PBEsol run on La2Au4Ag3, (001) film, about 7 Å thick (on the ordered crystal's own axes) (remark: doubtful) finished: work function φ = 3.89 eV
SevenNet-l3i5 (machine-learned potential) run on Hf3VN4 in Pm-3m (remark: not the ground state) finished: GH = 105.1 GPa, VRH-averaged elastic modulus E = 280.8 GPa, max. Γ phonon freq. (computed cell) = 436.4 cm⁻¹, mixing energy relative to HfN and VN in the Fm-3m structure = 4.298 meV per atom, Poisson's ratio νH in the Hill approximation = 0.336, longitudinal wave speed cL in a polycrystal = 5.994 km s⁻¹
PBEsol run on Al4PAs3 in P3m1 finished: polycrystalline shear wave velocity = 3.409 km s⁻¹, elastic-constant Debye temperature TD = 402.1 K
mBEEF run on Cs2Li3GaO4 in Ibam, neutral lithium vacancy (VLi) (site 1 of 2), 40 atoms per supercell finished: calculated max. energy gap near EF = 4.724 eV, calculated energy gap between occupied and unoccupied states = 0.000 eV
HSE06 run on Hf4AuC2S in P-6m2, neutral Kr interstitial, 32-atom cell finished: electronic DOS in a window of about ±0.4 eV centered on the Fermi energy = 0.259 states/eV per atom
HSE06 run on NaAg2AsO4 in I-42m, (100) face, film 12.3 angstroms in thickness finished: calculated smallest valence-to-conduction band gap at the same k-point = 2.159 eV
r2SCAN run on Mg2Ir5ZnB2 in P4/mbm, palladium incorporated on the iridium sublattice (PdIr) (14-fold site), substitution level 1/20 (remark: doubtful) finished: substitution energy = -0.22 eV
rSCAN run on Ba2Mg2PbGe in Imma (remark: doubtful: it includes the strain energy of another functional's geometry) finished: enthalpy of formation = -0.62 eV per atom
PBEsol run on V2MoCo in Fm-3m, neutral cobalt vacancy (Vac_Co), 32-atom supercell, elemental reference states finished: formation energy = 3.01 eV
HSE06+D3(BJ) run on monoclinic As2Se3 in P21/c finished: calculated max. energy gap near EF = 2.084 eV, calculated energy gap between occupied and unoccupied states = 2.084 eV; vs measured: optical gap 2.0 eV (monoclinic, single crystal, 10 K, direct-transition fit to absorption edge)
r2SCAN run on Bi2In2Sb2Te9, Cd substituting for Bi in a sheet, 1 in 4 (remark: doubtful: it includes the strain energy of another functional's geometry) finished: substitution energy = 0.22 eV
MS-B86bl run on Nb2CN in Cmc21 finished: electronic DOS in a window of about ±0.2 eV centered on the Fermi energy = 0.505 states/eV per atom
HSE12s run on ScCoGe in P-62m, (10-10) face, film 22.0 angstroms in thickness (remark: doubtful: it includes the strain energy of another functional's geometry) finished: surface formation energy = 2.16 J/m^2
PET-MAD-S 1.6 (machine-learned potential) run on YCuIn5 in P4/mmm, neutral indium-on-yttrium antisite defect (InY), 28-atom supercell, elemental reference states finished: formation energy = 2.44 eV
HISS run on BaSrCdPBi in Cmc21, (110) face, film 13.3 angstroms in thickness (remark: doubtful: it includes the strain energy of another functional's geometry) finished: surface formation energy = 0.69 J/m^2
r2SCAN run on Mn2FeGe in F-43m (remark: doubtful) finished: GH = 30.56 GPa, VRH-averaged elastic modulus E = 85.42 GPa, single-crystal elastic constant C11 = 139.8 GPa, single-crystal elastic constant C12 = 138.6 GPa, single-crystal elastic constant C44 = 98.84 GPa, Poisson's ratio νH in the Hill approximation = 0.398
PBEsol run on TiTaNbRu3 in P4mm, (110) face, film 6.5 angstroms in thickness (remark: doubtful) finished: electronic DOS in a window of about ±0.2 eV centered on the Fermi energy = 0.898 states/eV per atom
r2SCAN run on WPtAg in P4/nmm finished: unit-cell parameter a = 2.794 Å, lattice constant c = 12.33 Å, mass density = 16.79 g/cc, mean nearest-neighbor separation = 2.740 Å, mean separation ⟨d⟩ between silver and its 12 closest neighbors = 2.877 Å
HSE06 run on NaLiTa2S4 in P-3m1, neutral tantalum-on-sodium antisite defect (TaNa), 72 atoms per supercell finished: calculated max. energy gap near EF = 0.664 eV, calculated energy gap between occupied and unoccupied states = 0.664 eV
r2SCAN run on Hg3AsS4Br in P63mc, Cu substituting for Hg, 1 in 12 finished: net spin magnetization integrated over the cell = 1 μ_B, maximum local spin moment = 0.392 μ_B
MACE-MPA-0 (machine-learned potential) run on Fe3AlSi2 in P4/mmm finished: B0 = 270 GPa
r2SCAN run on VIr7 in Fm-3m, neutral iridium vacancy (Vac_Ir) (next to 12 Ir), Ir-rich environment, 32 atoms per supercell finished: formation energy = 1.97 eV
optB88-vdW run on Y6CoBr10 in P-1, (001) face, film 8.4 angstroms in thickness (remark: doubtful: it includes the strain energy of another functional's geometry) finished: surface formation energy = 0.23 J/m^2
rVV10 run on W2Mo2S7Te in Pm, bismuth incorporated on the molybdenum sublattice (BiMo) (next to 5 S and 1 Te), substitution level 1/4 (remark: doubtful) finished: net spin magnetization integrated over the cell = 0.127 μ_B, maximum local spin moment = 0.037 μ_B